1. Si2N2O (Cmc21), vacancy of Si, charge 0, atom: Si with 1 O at 1.65 Å, 2 N at 1.74 to 1.78 Å and 1 Si at 2.49 Å, 1.5 Å from the defect: r²SCAN ΔSCF (remark: such values missed their lab check; the frozen core may make Si's shifts 10 to 20% too large) Si 2p BE shift vs. pristine crystal -0.42 eV, initial-state contribution to the Si 2p core-level shift relative to the perfect crystal 0.02 eV, final-state term of the Si 2p CLS (referenced to the defect-free bulk) -0.44 eV
2. hafnium zirconate (Pc), Ti incorporated on the Hf sublattice (Ti_Hf), polar orthorhombic phase, Hf and Zr in alternate (001) planes, charge -1, spin 1/2, about C1 symmetry, nucleus: Zr with 7 O at 2.05 to 2.25 Å, 3.42 Å from the atom with the most spin: DD-PBE0 on HSE06 geometries (remark: hardly checked against measurements for such a metal; the isotropic part lacks core polarization) ⁹¹Zr dipolar hyperfine term T (A∥ = a_iso + 2T) 0.21 MHz
3. gaseous Ga(acac), name: (acetylacetonato)gallium: binary-encounter-Bethe (BEB) theory on Hartree-Fock orbitals with an ωB97M-V threshold (remark: not checked against measurements) k_ion (Maxwellian electrons, kBT = 2 eV) 5.4e-16 m³/s, k_ion (Maxwellian electrons, kBT = 3 eV) 3.6e-15 m³/s, k_ion (Maxwellian electrons, kBT = 5 eV) 2.1e-14 m³/s, k_ion (Maxwellian electrons, kBT = 10 eV) 1.1e-13 m³/s
4. CuAu-type InGaAs2, Sn incorporated on the In sublattice (Sn_In), ordered model with indium and gallium on alternate (001) planes (actual alloy mostly disordered), defect charge +1: DFT-r2SCAN As Bader charge averaged over 4 atoms located 2.6 Å from the center of the defect -0.67 e, In Bader charge averaged over 4 atoms located 4.2 Å from the center of the defect 0.71 e, Ga Bader charge averaged over 7 atoms located 4.2 Å from the center of the defect 0.68 e
5. gas-phase reaction [MoCp(CO)3]2 → 2 MoCp(CO)3: PBE0-D3(BJ) (remark: not checked against measurements) heat of dissociation at 298 K 168.1 kJ mol⁻¹, entropy of reaction, ΔS_rxn (T = 298 K, P = 1 bar) 241 J/(mol K)
6. alpha-quartz germanium oxide, vacancy–vacancy complex (V_O–V_O), defect charge +1, electron spin 1/2, point symmetry ~C1: DFT-HSE06 (remark: this charge is never the stable one) net unpaired spin on all germanium atoms combined 0.70 electrons, net unpaired spin on all oxygen atoms combined 0.30 electrons
7. OH⁻ attack on Si(SiH3)3–F (molecular model of silicon after a halogen etch) in water with rupture of the Si–F bond, no further explicit waters, etchant at 1 mol/L, associative path: DLPNO-CCSD(T)/CBS//B3LYP-D4 plus ωB97M-V/SMD solvation (remark: this method missed its lab check; with so few waters the separated reactants lie too high, so the etchant seems too reactive) ΔGRC relative to isolated reactants (T = 25 °C) 20.4 kJ mol⁻¹, Gibbs energy of the addition intermediate at 25 °C measured from the isolated reactants -66.4 kJ mol⁻¹, Gibbs free energy of TS2 (Si–F bond cleavage) relative to the separated reactants at 25 °C -34.3 kJ mol⁻¹, G(product complex) − G(separated reactants) at 25 °C -61.5 kJ mol⁻¹
8. a-InGaZnO4 model prepared by cooling at 3 K/ps, Ga atom (neighbours O at 1.81, 1.86, 1.88 and 1.90 Å; H at 2.10 Å; nearest metal Zn at 2.97 Å; 2.1 Å from the defect) at interstitial H (charge 0; as H on metal; nearest metals Zn at 1.7 Å, Ga at 2.1 Å, Zn at 2.8 Å, Ga at 3.2 Å and In at 3.4 Å): HSE06 on r²SCAN geometries (remark: a learned potential made the glass; this form is never the stable one in HSE06) s contribution to the local spin moment in the PAW sphere -0.006 electrons, on-site p spin magnetisation within the PAW radius -0.007 electrons, local d spin magnetization in the PAW sphere 0.006 electrons
9. imidazole adsorbed on hydroxylated α-Al2O3(0001), with 15.3 bridging OH per nm², molecular adsorbate, areal density 0.73 nm⁻²: RPBE-D3//r²SCAN+rVV10 (remark: not checked against measurements) E_ads (negative for stable adsorption) -0.68 eV
10. dication [Hg(NH2OH)(H2O)5]²⁺ in water, distorted octahedral, singlet, ligand bound by 1 amine N, protonated at O on N; ligand, in any protonation state: hydroxylamine: B3LYP-D4/C-PCM with no outer waters highest harmonic vibrational frequency 3842 1/cm
11. clean Ir(111) surface, C atom (bonded to H, 2 C and Ru, and to Ir of the surface) of intact adsorbed Ru(EtCp)2, 0.98 nm⁻² coverage: PBEsol ΔSCF on r²SCAN+rVV10 geometries (remark: not checked against measurements; partly dissociated, with a bond stretched by over 18%; at best metastable, as a reacted form is lower) C 1s binding energy shift relative to C bonded to H, 2 C and Ru in gas-phase Ru(EtCp)2 (1.43, 1.43 and 2.18 Å from its heavy neighbors), with the adsorbate-free surface's work function added 0.79 eV
12. Y11Ni4In9 (Cmmm), at the r2SCAN equilibrium geometry, lattice constants ordered c < a < b: LAK ballistic conductance per unit area across the (111) plane 0.387 ×10¹⁵ S/m²
13. Hg2Cd (I4/mmm), at the r2SCAN equilibrium geometry: DFT-r2SCAN (remark: the lattice has imaginary phonons at 295 K in one or more functionals) resistivity–mean free path product for transport along a, constant-λ approximation 12.9 ×10⁻¹⁶ Ω m², ρ₀λ product along c (constant mean free path approximation) 9.41 ×10⁻¹⁶ Ω m², resistivity times electron mean free path (same λ for all states, from the directional mean of the conductivity) 11.5 ×10⁻¹⁶ Ω m²
14. amorphous oxide of In and Zn in the atomic ratio 5:1, In atom (neighbours O at 2.10, 2.13, 2.13, 2.18 and 2.19 Å; H at 2.12 Å; nearest metal Zn at 3.07 Å; 2.12 Å from the defect) at interstitial H (charge 0; as H on metal; nearest metals In at 2.0 Å, In at 2.1 Å, Zn at 3.1 Å, In at 3.2 Å and In at 3.5 Å): DFT-r2SCAN (remark: a learned potential made the glass; the structure isn't a minimum in HSE06; this form is never the stable one in HSE06) s contribution to the local spin moment in the PAW sphere -0.010 electrons, on-site p spin magnetisation within the PAW radius 0.000 electrons, local d spin magnetization in the PAW sphere 0.017 electrons
15. clean Ru(0001) surface, (1-ethyl-1,4-cyclohexadiene)(ethylbenzene)ruthenium adsorbed on a full inhibitor layer of bis(dimethylamino)dimethylsilane (bound by SiMe2(NMe2)2 → SiC6H17N2* + ½ H2; 1.9 per nm²), less one molecule per cell,, 1.57 nm² supercell, gas pressure 10 Pa: transition-state theory on r²SCAN+rVV10 (remark: not checked against measurements; with estimated vibrations) log10(equilibrium coverage) of the molecularly adsorbed species at 250 °C, as a fraction of sites and with reactions neglected 0.0
16. the aqueous half-reaction [MoO2Cl(OH)2]²⁻ + H2O + H⁺ + e⁻ ⇌ [MoCl(OH)5]²⁻: PBE0-D3(BJ)/SMD//B3LYP-D4 with 12 explicit outer waters (remark: the method's mean absolute error on like measurements is 0.19 V) standard redox potential (vs. SHE) -0.12 V
17. gas-phase ion-pair formation e⁻ + nHexNH2 → CH3CH2CH2CH2CH2CHNH2⁺ + H⁻ + e⁻, parent molecule: hexylamine: CCSD(T)//ωB97X-D3(BJ) (remark: not checked against measurements) thermochemical threshold Eth(0 K) 8.67 eV
18. Ba-substituted perovskite SrHfO3 (2 Ba on Sr sites per 8 formula units), P21/m, one SQS, σij = 0: DD-PBE0 on r²SCAN+rVV10 geometries (remark: not checked against measurements) calculated VBM–CBM gap 6.10 eV
19. Si(100)-(2×1):F with one F per dimer Si atom, one impact of a neutral 15 eV Ar atom, incident along the normal, on a line that passes 1.31 Å from Si 2.5 Å below the top and 0.63 Å from Si 3.9 Å below the top, slab at 0 K, depths below the host's highest atom, negative above it: r²SCAN molecular dynamics (remark: one trajectory, not a mean) E_kin,proj(t = 1.3 fs) 15.02 eV, E_kin,proj(t = 8.9 fs) 14.95 eV, E_kin,proj(t = 16.6 fs) 14.57 eV, E_kin,proj(t = 24.4 fs) 13.81 eV, E_kin,proj(t = 32.5 fs) 13.47 eV, E_kin,proj(t = 40.5 fs) 13.29 eV
20. ZrCl4 adsorbed on Si-terminated ZrSi2(021) (axes c < a < b): rev-vdW-DF2 (remark: this method missed its lab check on binding energies) harmonic Gibbs free energy of adsorption at 10 Pa and 200 °C -0.26 eV, harmonic Gibbs free energy of adsorption at 10 Pa and 300 °C 0.01 eV, harmonic Gibbs free energy of adsorption at 10 Pa and 400 °C 0.28 eV
21. the aqueous cleavage of the P-O bond of PO(OH)2-OSi(OH)3 (a cluster model of phosphosilicate glass) by HF2⁻, 3 further explicit waters, etchant at 1 mol/L, associative path: ωB97M-V/C-PCM//B3LYP-D4 (remark: this method missed its lab check; the change with temperature is unreliable) log10 of the pseudo-first-order Eyring rate constant per bond in s⁻¹ at 80 °C and 1 mol/L etchant -2.3
22. short-circuited TaN(111)/HfO2(001)/TaN(111) capacitor with a polar Pca2_1 film and Ta-terminated electrodes, tFE = 8 cation layers, B1-TaN strained to the FE lattice, abrupt monodomain model, P vs. cubic fluorite: LDA on r²SCAN+rVV10 geometries (remark: the same calculation in HSE06 missed its lab check; an electrode reconstructed) Schottky barrier for electrons ΦBn (P away from the contact) 1.01 eV, electron SBH at the interface on the head side of the polarization vector 1.62 eV, hole Schottky barrier height with polarization pointing away from the interface 3.32 eV, hole barrier Φh at the interface with positive bound polarization charge 2.72 eV
23. clean Mo(110) surface, 1,3-diisopropylimidazol-2-ylidene adsorbed, A = 1.12 nm² per cell: r²SCAN+rVV10 change in the surface-normal dipole moment per cell on adsorption, positive if its positive end is on the vacuum side 0.94 e Å, work function change upon adsorption -1.55 eV, ZPE correction to the adsorption energy -0.09 eV, harmonic adsorption entropy at 250 °C and 1 bar -218 J/(mol K)
24. non-crystalline Si3N4 with 4.3 surface NH2 and 4.3 surface NH per square nanometer, reaction N-H* + HfCp(NMe2)3 → N-Hf(C5H5)(NMe2)2* + HNMe2 (HfCp(NMe2)3 = (cyclopentadienyl)tris(dimethylamido)hafnium) at a full inhibitor layer of CF3COOH (bound by CF3COOH + NH2* → C2O2F3* + NH3; 3.4 per nm²), less one molecule per cell,, A = 1.16 nm² per cell: ωB97M-V//r²SCAN+rVV10 (remark: not checked against measurements; its edge-sharing tetrahedra may be unusually reactive; one patch of a glass that a learned potential made; the slab has a lower form) ΔE_rxn (separated reactants → adsorbed products) 0.20 eV, ΔEr for non-interacting reactants going to non-interacting products -0.18 eV
25. densified amorphous SiO2, one Ar atom, at one cell's bottleneck, in a ring of 10 Si and 10 O atoms, centred 1.99 Å from the nearest atom of the undisturbed glass, closest contact Ar to O 2.53 Å: rev-vdW-DF2 on r²SCAN+rVV10 geometries (remark: not checked against measurements; the glass is a bond-switching model) Ea for permeation (highest transition state on the easiest route through the glass vs. the free gas) 2.49 eV, diffusion barrier (highest point on the lowest-barrier path through the glass, relative to the lowest-energy site) 2.31 eV
26. the aqueous cleavage of the Si-C bond of Si(OH)3-CH2SiH3 (a cluster model of SiC or SiCO) by HF, 2 further explicit waters, etchant at 1 mol/L, dissociative path: PBE0-D3(BJ)/SMD//B3LYP-D4 (remark: this method missed its lab check) Gibbs free energy of activation ΔG‡ at 25 °C for the greatest climb from the reactants or any previously reached minimum 153.3 kJ mol⁻¹, log10 of the pseudo-first-order Eyring rate constant per bond in s⁻¹ at 25 °C and 1 mol/L etchant -14.1
27. otherwise H-passivated 4H-SiC(0001) surface with bilayer-high steps, reaction SiHCl3(g) → SiCl3* + H* (dissociative adsorption; SiCl3 goes to the C atom and H to the Si atom) at an atom of a step's edge and the lower terrace's nearest (bare C and bare Si), A = 2.62 nm² per surface cell: r²SCAN+rVV10 difference in zero-point energy between the transition state and the adsorbed state -0.02 eV, ZPE correction to the transition state energy, referenced to the separated reactants -0.02 eV, change in the pre-reaction adsorption energy on including ZPE 0.00 eV, zero-point vibrational energy (ZPVE) correction to the reaction energy of the product relative to the separated reactants 0.07 eV
28. F_i in a-In-Zn-O (In:Zn = 2:1), fluoride site at q = -1, F–In bond lengths 2.15 and 2.29 Å, Fermi level at the CBM, referenced to ½F2: HISS (remark: a learned potential made the glass; not checked against measurements; one site in one model) formation energy in charge state -1 -3.93 eV
29. isolated neutral As–Se atom pair, lowest-energy electronic solution found, vs. two non-interacting atoms: scalar-relativistic PBE0 (remark: not checked against measurements) interaction energy ΔE_int at 0.6 Å 1012.8 eV, interaction energy ΔE_int at 0.7 Å 567.4 eV, interaction energy ΔE_int at 0.8 Å 325.6 eV, interaction energy ΔE_int at 0.9 Å 197.2 eV, interaction energy ΔE_int at 1 Å 124.4 eV, interaction energy ΔE_int at 1.1 Å 80.04 eV
30. gas-phase DI channel e⁻ + BFBr2 → 2e⁻ + BFBr⁺ + Br: r²SCAN-D4//ωB97X-D3(BJ) (remark: not checked against measurements) thermochemical threshold Eth(0 K) 12.08 eV
31. TiNiGe (Pnma), r2SCAN structure, axes b < a < c: r²SCAN with spin–orbit coupling + Boltzmann transport with a constant mean free path (remark: not checked against measurements) orbital contribution to the transverse MR ratio (3-axis avg., B·λ = 100 T·nm) 4.5 %, orbital contribution to the transverse MR ratio (3-axis avg., B·λ = 1000 T·nm) 130 %, orbital Δρ/ρ (B ∥ I, three-axis average, Bℓ = 100 T nm) 0.65 %, orbital Δρ/ρ (B ∥ I, three-axis average, Bℓ = 1000 T nm) 7.8 %
32. the gas-phase dissociation Mo(O)HCl⁻ → Mo(O)H⁻ + Cl: ωB97M-V//ωB97X-D3(BJ) (remark: not checked against measurements; a ground state's spin is unsure) dissociation energy (T = 0 K) 5.28 eV